First-principles data

We ran GGA-PBEsol on SnTe5 (space group P2/m) and found that its formation energy per atom is -0.06 eV/atom.
We ran r2SCAN meta-GGA on B6Ta2Zr (space group P6/mmm) and found that its formation energy per atom is -0.81 eV/atom.
When BeTe2Zn (space group I-42d) is calculated with r2SCAN meta-GGA, the formation energy per atom is -0.51 eV/atom.
When boron carbide (B13C2) is calculated with r2SCAN meta-GGA, the formation energy per atom is -0.09 eV/atom.
We ran r2SCAN meta-GGA on SiSe (space group Pnma) and found that its formation energy per atom is 0.04 eV/atom.
When Co2FeMn (space group Fm-3m) is calculated with r2SCAN meta-GGA, the formation energy per atom is -0.20 eV/atom.
When CoFe3Ge4Pr2 (space group P-4m2) is calculated with r2SCAN meta-GGA, the formation energy per atom is -0.45 eV/atom.
When Ba2CoGe2O7 (space group C2/c) is calculated with r2SCAN+U, the formation energy per atom is -2.38 eV/atom.